According to r²SCAN+rVV10, La4BiSbS2 (P2/m) has a reflectance at a wavelength of 450 nm of 33 %, a reflectance at a wavelength of 550 nm of 31 %, a reflectance at a wavelength of 633 nm of 26 % and a reflectance at a wavelength of 650 nm of 26 %.
At the r²SCAN level, BaRh5Sb2 (Immm, no. 71) shows a N(E_F) including spin-orbit coupling of 0.61 per eV per atom.
According to r²SCAN, CaAgSn2 (Cmcm) has an electric field gradient V_zz at Sn of -10.9 ×10²¹ V/m² and an EFG asymmetry (Sn) of 0.95.
According to r²SCAN, cristobalite-type BPO4 has an electric field gradient V_zz at O of 12.5 ×10²¹ V/m², an EFG asymmetry (O) of 0.33, a magnitude of the O quadrupole coupling constant of 7.72 MHz and a highest pure quadrupole resonance frequency of oxygen of 2.27 MHz.
At the r²SCAN level, Y2Au4Al3 (Cmce, no. 64) shows a N_4d(E_F) of Y in states/(eV·Y atom) of 0.65, a N_5d(E_F) of Au in states/(eV·Au atom) of 0.079 and a N_3p(E_F) of Al in states/(eV·Al atom) of 0.30.
According to r²SCAN, face-centered cubic Zr has an interband contribution to ε_2 at 3 eV of 16 and an interband contribution to ε_2 at 5 eV of 6.6.
According to r²SCAN, ZnInGaSeS3 (P1, no. 1) has a linear pressure coefficient of E_g of 67.7 meV/GPa, a calculated volumetric deformation potential of the energy gap of -2.89 eV, a calculated change in the smallest direct energy gap per unit volumetric strain of -2.89 eV and a hydrostatic bulk modulus of 42.7 GPa.
According to r²SCAN, Sr3Ga3Al (C2/m, no. 12) has a modulus of elasticity in shear of 23.6 GPa, a tensile modulus of 58.6 GPa, a Poisson's ratio (μ) of 0.24, a density of 4.23 g/cm^3, a hydrostatic bulk modulus of 37.3 GPa and a universal anisotropy factor A_U of 0.88.
At the HSE06 level, Rb2CaCeS4 (P2/m, no. 10) shows a calculated E_g^dir of 2.36 eV, a calculated band gap in the presence of spin-orbit coupling of 2.02 eV and a calculated E_g^dir (with SOC) of 2.25 eV.
At the r²SCAN level, SrTa2F11 (Ibam) shows an electric field gradient V_zz at Sr of -1.67 ×10²¹ V/m², an EFG asymmetry (Sr) of 0.19, a magnitude of the Sr quadrupole coupling constant of 12.3 MHz, a highest pure quadrupole resonance frequency of strontium of 2.05 MHz, an electric field gradient V_zz at Ta of 24.1 ×10²¹ V/m² and an EFG asymmetry (Ta) of 0.69.
According to r²SCAN+U+rVV10, BaCoBr4 (I41/amd, no. 141) has an energy offset ΔE to the next same-spin valence band of 0.01 eV.
According to HSE06, PdZr2Te4 (C2/m, no. 12) has a calculated energy gap of 0.00 eV.
According to r²SCAN, Mg5Pt4Ag (P4/mmm, no. 123) has a N_5d(E_F) of Pt in states/(eV·Pt atom) of 0.12 and a N_4d(E_F) of Ag in states/(eV·Ag atom) of 0.032.
At the r²SCAN+U+rVV10 level, Cu5PuBr12 (C2/m, no. 12) shows a 3d orbital population per Cu atom (occupied states) of 9.6, an occupied Cu 3d band center relative to the Fermi level of -3.24 eV, a 6d orbital population per Pu atom (occupied states) of 2.2, a 5f orbital population per Pu atom (occupied states) of 5.1, an occupied Pu 5f band center relative to the Fermi level of -1.80 eV and a 4p orbital population per Br atom (occupied states) of 5.3.
According to r²SCAN, Sr3ZnPtO6 (R-3c, no. 167) has a conduction-band effective mass of 8.30 m_e.
At the r²SCAN level, ZnNi(CN)4 (P42/mcm, no. 132) shows a linear pressure coefficient of E_g of 36.5 meV/GPa, a calculated volumetric deformation potential of the energy gap of -1.42 eV and a hydrostatic bulk modulus of 39.1 GPa.
According to r²SCAN+U, Ac2MgCrO6 (P21/c, no. 14) has an electron effective mass in a direction tilted 26 degrees from the perpendicular to the ab plane of 4.3 m_e, an electron effective mass along a direction 9° from [10−1] of 6.6 m_e and an electron mass parallel to the b-axis of 21 m_e.
At the r²SCAN level, Rb2UTa3O12 (R-3m, no. 166) shows a volume magnetization μ_0M of 0.028 T and a Fermi-level spin polarization of -39 %.
According to r²SCAN shifted to the HSE06 gap, CaGa2P2 (R-3m, no. 166) has a n(0) of 3.20, an electronic contribution to the dielectric constant of 10.3, a real part of the complex refractive index at 589 nm of 3.77, an optical anisotropy Δn in the long-wavelength limit of 0.124, a birefringence value (Δn) at λ = 589 nm of 0.403 and a photon energy at which the direct absorption coefficient reaches 1 μm⁻¹ of 1.73 eV.
At the r²SCAN+rVV10 level, Sr5Al2As6 (Pbam) shows a hole effective mass along [001] of 0.23 m_e, a hole effective mass along [010] of 1.5 m_e and an effective mass of holes in the a direction of 39 m_e.
According to r²SCAN, RhPtAuIn (F-43m, no. 216) has an interband contribution to ε_2 at 0.5 eV of 17, an interband contribution to ε_2 at 0.75 eV of 41, an interband contribution to ε_2 at 1 eV of 33, an interband contribution to ε_2 at 1.25 eV of 24, an interband contribution to ε_2 at 1.5 eV of 27 and an interband contribution to ε_2 at 2 eV of 18.
Experimentally, Sr2CuO3 (Immm) has an ordered moment of 0.06 μB (for Cu). According to HSE06, Sr2CuO3 (Immm) has a maximum absolute local magnetic moment on Cu (atomic-sphere integration) of 0.63 μB.
At the r²SCAN level, Nb6SnSb (Amm2, no. 38) shows an incompressibility of 163 GPa.
At the r²SCAN level, Ca2IrInN (P4/mmm, no. 123) shows a Drude plasma frequency of 5.45 eV, a root-mean-square Fermi velocity of 6.69 ×10⁵ m/s, a product of resistivity and mean free path of 11.9 ×10⁻¹⁶ Ω m², an ω_p,min of 5.28 eV, a maximum plasma frequency of 5.78 eV and a ρλ product along the best axis of 9.25 ×10⁻¹⁶ Ω m².
According to r²SCAN+U, MnIrO4 (I41md) has a volume magnetization μ_0M of 0.39 T and a Fermi-level spin polarization of 47 %.
According to r²SCAN+rVV10, Cs3Ca2PaSe6 (C2/m, no. 12) has a mean atoms-in-molecules (AIM) basin volume for Cs of 37.5 Å³, a mean atoms-in-molecules (AIM) basin volume for Ca of 14.3 Å³, a mean atoms-in-molecules (AIM) basin volume for Pa of 20.1 Å³ and a mean atoms-in-molecules (AIM) basin volume for Se of 38.8 Å³.
According to r²SCAN, LiNp2MoO8 (Cmmm, no. 65) has an E_form of -2.75 eV/atom.
According to r²SCAN, Y3RuIn (Fmmm, no. 69) has an E_form of -0.45 eV/atom.
According to r²SCAN, GaAl2P3 (Cc, no. 9) has an elastic tensor component C46 of -14.9 GPa.
According to r²SCAN, CoRhPd2As2 (P-4m2, no. 115) has a modulus of elasticity in shear of 46.6 GPa, a tensile modulus of 128 GPa, a Poisson's ratio (μ) of 0.37, a density of 9.92 g/cm^3, a hydrostatic bulk modulus of 169 GPa and a universal anisotropy factor A_U of 0.79.
At the r²SCAN level, TaReSi (Ima2, no. 46) shows a bare Drude plasma energy of 1.79 eV, a smallest eigenvalue of the unscreened plasma frequency tensor of 1.51 eV, an energy of the lowest-lying plasmon of 23.46 eV, a total solar absorptance of an opaque surface of 46 %, a visible light transmittance of a 10 nm film of 14 % and a bandwidth of hyperbolic dispersion of 0.00 eV.
At the r²SCAN level, Sr2PdGa3Sn4 (P-4m2) shows a g(E_F) of 0.40 per eV per atom.